Computed values

We ran PBEsol on rhombohedral FeCo (R-3m) and found that its density of states within about 0.2 eV of the Fermi level is 1.389 states/eV per atom, its mean Fermi velocity is 2.677 10⁵ m/s, its spin polarisation near the Fermi level is -18.40 % and its largest spin moment on one atom is 2.251 μB. Experiment gives FeCo (Pm-3m) an ordered moment of 2.9 μB (for Fe).